DFT results

DFT (PBEsol) predicts that CsCuC2 in P42/mmc (+0.75% uniaxial strain along [110]) has a static dielectric constant of 7.
PET-MAD-S 1.6 (machine-learned potential) gives ZrTa$_2$CN$_2$ in I4mm, #107 a shear modulus (Hill average) of 128.5 GPa, a Young's modulus (Hill average) of 327.8 GPa, an elastic constant C11 of 412.5 GPa, an elastic constant C12 of 242.7 GPa, an elastic constant C13 of 111.0 GPa and an elastic constant C33 of 446.7 GPa.
vdW-DF-cx predicts that SrCa$_3$Te$_2$S$_2$ in Cmmm, #65 has a volume of 28 Å³/atom.
PET-OMAD-S (machine-learned potential) predicts that TaVB4 in P6/mmm has an elastic constant C44 of 219.3 GPa, a Poisson's ratio (Hill average) of 0.190, a longitudinal speed of sound in a polycrystal of 7.557 km/s, a transverse speed of sound in a polycrystal of 4.675 km/s and an elastic Debye temperature of 756.0 K.
r2SCAN+rVV10 gives Ga$_2$Al$_3$As$_5$ in Imm2, #44 (remark: doubtful: it includes the strain energy of another functional's geometry) a formation energy of -0.5 eV/atom.
hybrid DFT (HSE06) gives PbScO2F in P21/m a calculated band gap of 3.8 eV.
r2SCAN+D3(BJ)-ATM gives Ga3AlN3As in Cm a formation energy of -0.6 eV/atom.
DFT (PBEsol) predicts that Na$_2$InYIBr$_5$ in P1, #1 (fixed Na$_2$InSbIBr$_5$ cell) has a static dielectric constant of 10.
DFT (r2SCAN) gives LiHfIrPb in F-43m, #216 a formation energy of -0.6 eV/atom.
hybrid DFT (HSE06) gives MgAu6In in P-6m2 a volume of 18 Å³/atom.
DFT (r2SCAN) gives V$_3$Cu$_2$ in I4/mmm, #139 a density of states within about 0.2 eV of the Fermi level of 0.701 states/eV per atom.
hybrid DFT (HSE06) predicts that MgCdHg2S4 in Cm has a calculated band gap of 1.5 eV.
DFT (r2SCAN) predicts that HfAuCuZn in F-43m (remark: without LO-TO splitting) has a highest zone-center phonon frequency of 153 cm-1.
HSE06+BSE predicts that CsK$_2$Cl$_3$ in P-3m1, #164 has a refractive index at 589 nm with excitons of 1.714.
r2SCAN+D3(BJ)-ATM predicts that Rb$_2$MgGeO$_4$ in I-4, #82 has a mean electron effective mass of 0.39 m_e.
r2SCAN+D3(BJ)-ATM gives In$_6$NP$_2$As$_3$ in P3m1, #156 (ε$_{biax}$ = +2% in the (0001) plane) an energy relative to the unstrained cell of 8.150 meV/atom and a mean in-plane stress, positive in tension of 2.538 GPa.